{"formula": "AlTi4AsN2", "sg": "P-6m2", "xc": "LDA", "electronic DOS in a window of about ±0.2 eV centered on the Fermi energy [states/eV per atom]": 0.456}
{"formula": "Mo2Ru3Ag2Rh", "sg": "Amm2", "xc": "HSE06", "V/N [Å3/atom]": 15}
{"formula": "AgLuBa2O4", "sg": "P4/mmm", "xc": "PBEsol", "V/N [Å3/atom]": 19}
{"formula": "Sn2BeMgAs4", "sg": "I-4", "xc": "TM", "remark": "doubtful: it includes the strain energy of another functional's geometry", "ΔHf [eV atom⁻¹]": -0.2}
{"formula": "Li2Cu", "sg": "P4/mmm", "case": "on the lattice of Ag2Cu", "xc": "r2SCAN+SOC", "calculated energy band gap [eV]": 0.0}
{"formula": "CdSiP2", "sg": "I-42d", "case": "at 1 GPa", "xc": "GW (G0W0@HSE06)", "calculated lowest direct bandgap [eV]": 2.024, "observed": "CdSiP2 (chalcopyrite, I-42d) at ambient pressure: smallest direct gap 2.75 eV (300 K, A, B, C transitions unresolved, electroreflectance)"}
{"formula": "Ti2PtRe", "sg": "P4/mmm", "xc": "PBEsol", "basal-plane resistivity scaling figure of merit (ρ0λ) [10⁻¹⁶ Ω m²]": 12.04, "ρ × λ parallel to the c axis [10⁻¹⁶ Ω m²]": 8.403}
{"formula": "InSc2Sb", "sg": "R-3m", "xc": "r²SCAN", "frequency of the lowest Γ-point optical mode (negative values denote imaginary frequencies) [cm^-1]": 93.94}
{"formula": "Heusler Co2MnGe", "case": "at 5 GPa", "xc": "HISS", "remark": "doubtful; without LO-TO splitting", "highest Γ-point phonon frequency [cm^-1]": 276}
{"formula": "ZnCdS2", "sg": "Pmn2_1", "xc": "DD-RSH-CAM", "calculated lowest direct bandgap [eV]": 3.101}
{"formula": "SnPdAu2", "sg": "R3m", "xc": "TM", "V/N [Å3/atom]": 19}
{"formula": "IrKS2", "sg": "R3m", "case": "+3% uniaxial strain along [0001], other dimensions held", "xc": "SCAN", "calculated lowest direct bandgap [eV]": 1.646}
{"formula": "B3N2P", "sg": "I-4m2", "case": "at 20 GPa", "xc": "PBEsol", "remark": "without LO-TO splitting", "highest Γ-point phonon frequency [cm^-1]": 1099}
{"formula": "LaIrCu", "sg": "Imma", "xc": "HSEsol", "calculated energy band gap [eV]": 0.0}
{"formula": "LuMgNO", "sg": "P4/mmm", "xc": "PBEsol", "frequency of the lowest Γ-point optical mode (negative values denote imaginary frequencies) [cm^-1]": 151.0}
{"formula": "LiCdPO4", "sg": "I-4", "xc": "TASK", "remark": "doubtful", "hole conductivity effective mass (directional harmonic mean) [m0]": 3.925}
{"formula": "AgHg2BSe2S2", "sg": "Pmn21", "xc": "PBEsol+D3(BJ)", "remark": "doubtful: it includes the strain energy of another functional's geometry", "ΔH_mix relative to AgHg2BS4 (Pmn21) and AgHg2BSe4 (Pmn21) [meV/atom]": -9.974}
{"formula": "Cd3BeS4", "sg": "P-43m", "xc": "HISS", "calculated lowest direct bandgap [eV]": 3.235}
{"formula": "Sr2SCl2", "sg": "P-3m1", "xc": "r2SCAN+D3(BJ)", "remark": "doubtful: it relaxed to a cell whose proportions differ from the given one's by over 8%; without LO-TO splitting", "highest Γ-point phonon frequency [cm^-1]": 228}
{"formula": "Au2RbPSe4", "sg": "I222", "xc": "PBEsol", "remark": "doubtful", "one-third of the trace of the high-frequency dielectric tensor": 7.302, "static refractive index n(0) averaged over directions": 2.702}
{"formula": "mercury monoxide", "sg": "R3m", "xc": "PBEsol", "remark": "without LO-TO splitting", "highest Γ-point phonon frequency [cm^-1]": 297}
{"formula": "Sr2SiF8", "sg": "C2/m", "case": "+3% uniaxial strain along [001], other dimensions held", "xc": "PBEsol", "frequency of the lowest Γ-point optical mode (negative values denote imaginary frequencies) [cm^-1]": 79.74}
{"formula": "InCu2Co", "sg": "P4/mmm", "xc": "r²SCAN", "remark": "doubtful: the run may have ended in a false, metastable or unconverged electronic or spin state", "ΔHf [eV atom⁻¹]": 0.2}
{"formula": "SnCsTeS2", "sg": "P1", "xc": "MS-B86bl", "V/N [Å3/atom]": 41}